Simulation summary

At the vdW-DF-cx level, monoclinic V2Fe3S4 (No. 8) shows a density of states within about 0.4 eV of the Fermi energy of 0.789 states/eV per atom, a spin polarization near E_F of -15.47 % and a largest on-site spin moment of 1.899 μB. At the HISS level, a neutral native molybdenum interstitial in monoclinic MoReS3Te (No. 6) (24-atom supercell) shows a density of states within about 0.4 eV of the Fermi energy of 0.314 states/eV per atom. According to r2SCAN, Ni5AuSn2 (Ama2) has a density of states within about 0.4 eV of the Fermi energy of 0.652 states/eV per atom. According to MS-PBEl, Cu substituting for Ni (site 2 of 4) in PdNi7 (P4/mmm) (14.3% Cu) has a density of states within about 0.4 eV of the Fermi energy of 1.093 states/eV per atom, a spin polarization near E_F of -66.61 %, a net magnetic moment of the simulation cell (spin only) of 4.522 μB and a largest on-site spin moment of 0.839 μB. According to PBEsol, Ba5V5O14 (P-3m1) has a density of states within about 0.4 eV of the Fermi energy of 0.389 states/eV per atom, a spin polarization near E_F of 51.00 % and a largest on-site spin moment of 1.379 μB. According to r2SCAN+SOC, a tin-for-aluminum substitution (10-fold site) in tetragonal NiAl5 (No. 140) (substituted fraction x = 1/40) has a density of states within about 0.4 eV of the Fermi energy of 0.268 states/eV per atom. According to LDA, monoclinic GeSiC3 (No. 8) has a density of states within about 0.4 eV of the Fermi energy of 0.137 states/eV per atom. According to r2SCAN+SOC, Ge substituting for Ga (site 1 of 3) in Sr2Pt3AuGa4 (C222) (1 in 12) has a density of states within about 0.4 eV of the Fermi energy of 0.456 states/eV per atom. At the rVV10 level, Re substituting for Mo in ZrWMo2S8 (P-6m2) (1 in 6) shows a density of states within about 0.4 eV of the Fermi energy of 0.286 states/eV per atom. According to LDA, a neutral Co vacancy in Co8NiB2Si4 (I-42m) (30-atom cell) has a density of states within about 0.4 eV of the Fermi energy of 0.830 states/eV per atom. According to HSE03, neutral antisite platinum on the silver sublattice (next to 8 Ag and 4 Pt) in monoclinic Pt7Ag5 (No. 10) (24-atom supercell) has a density of states within about 0.4 eV of the Fermi energy of 0.667 states/eV per atom. According to LDA, rhombohedral CoAuSn6 (No. 148) has a density of states within about 0.4 eV of the Fermi energy of 0.546 states/eV per atom.